crystal	system	functional	remark	mean H-O ICOHP (added H bonded to 1 O) [eV]	mean H-O bond order ICOBI (added H bonded to 1 O)
initially bare anatase TiO2(101) surface at an adsorbed HBr coverage of 1.7 nm⁻²	periodic surface cell, 1.16 nm² in area	r²SCAN+rVV10	from a provisional projection	-9.14	0.75
surface of amorphous HfO2, initially clean, with HBr adsorbed at an areal density of 0.8 nm⁻²	periodic surface cell, 1.20 nm² in area	r²SCAN+rVV10	from a provisional projection; one patch of a glass that a learned potential made	-9.26	0.79